r2SCAN+rVV10 predicts that monoclinic As1 Sc4 Te2 Ti1 (P2/m) (remark: not the ground state) has a density of states within about 0.2 eV of the Fermi level of 0.535 states/eV per atom, a spin polarisation near the Fermi level of -10.86 % and a largest spin moment on one atom of 1.824 μB.
WC gives tetragonal In4 Ir1 Sc5 (P4/mmm) (ε$_{biax}$ = +1% in the (001) plane, all other strains zero) a density of states within about 0.2 eV of the Fermi level of 0.835 states/eV per atom.
LDA predicts that trigonal Pt2 S3 Te3 Zr1 (P3m1) has a density of states within about 0.2 eV of the Fermi level of 0.422 states/eV per atom.
r2SCAN gives tetragonal Al1 Co5 (P4/mmm) a density of states within about 0.2 eV of the Fermi level of 0.908 states/eV per atom, a spin polarisation near the Fermi level of -68.90 % and a largest spin moment on one atom of 2.019 μB.
BEEF-vdW predicts that tetragonal Co1 Ga6 La1 (P4/mmm) has a density of states within about 0.2 eV of the Fermi level of 0.446 states/eV per atom, a shear modulus (Hill average) of 40.12 GPa, a Young's modulus (Hill average) of 102.4 GPa, an elastic constant C11 of 132.5 GPa, an elastic constant C12 of 39.43 GPa and an elastic constant C13 of 54.36 GPa.
PBEsol+SOC gives tetragonal Fe1 Mn1 Se2 (P$\bar{4}$m2) (ε_[001] = -1.5%, uniaxial) a density of states within about 0.2 eV of the Fermi level of 0.708 states/eV per atom, a largest spin moment on one atom of 2.021 μB and a largest orbital moment on one atom, in size of 0.050 μB.
LDA gives tetragonal Te2 V5 (I4/mmm) a density of states within about 0.2 eV of the Fermi level of 0.992 states/eV per atom.
mBEEF predicts that hexagonal In1 Pu1 Rh1 (P$\bar{6}$2m) (remark: not the ground state) has a density of states within about 0.2 eV of the Fermi level of 2.531 states/eV per atom, a spin polarisation near the Fermi level of 78.15 % and a largest spin moment on one atom of 5.382 μB.
r2SCAN gives tetragonal Rh4 Ti3 V1 (I4/mmm) a density of states within about 0.2 eV of the Fermi level of 0.865 states/eV per atom, a spin polarisation near the Fermi level of 16.11 % and a largest spin moment on one atom of 1.897 μB.
PBEsol predicts that trigonal Gd2 In1 Pd6 (P$\bar{3}$m1) (ε_[0001] = -1.5%, uniaxial) (remark: doubtful) has a density of states within about 0.2 eV of the Fermi level of 0.387 states/eV per atom.
PBEsol gives hexagonal C1 Ga2 Mo2 (P6$_3$/mmc) (ε_[0001] = +0.8%, uniaxial) a density of states within about 0.2 eV of the Fermi level of 0.394 states/eV per atom, an energy relative to the unstrained cell of 0.932 meV/atom and a uniaxial stress, positive in tension of 2.241 GPa.
HSE12 gives trigonal Fe2 Si1 (P$\bar{3}$m1) a density of states within about 0.2 eV of the Fermi level of 0.292 states/eV per atom, a spin polarisation near the Fermi level of -27.89 % and a largest spin moment on one atom of 3.056 μB.